DFT results

Calculations on thermal ALD of Rh on Rh(111) using Rh(hfac)(CO)2 followed by Si2H6 (doses: 10 Pa for 2 s then 100 Pa for 10 s, with 5 s purges, hfac: hexafluoroacetylacetonate) with a mean-field microkinetic model on rev-vdW-DF2 (worse than guessing on published processes) (remark: this model missed its lab check; the model has no sink for the precursor's carbon, so any that stays limits growth; no growth of Rh, with solid Rh3Si4 favoured; that may be false, as this functional puts deposition too far uphill) yield a net per-cycle Rh growth at 100 °C of 0.00 atoms/nm².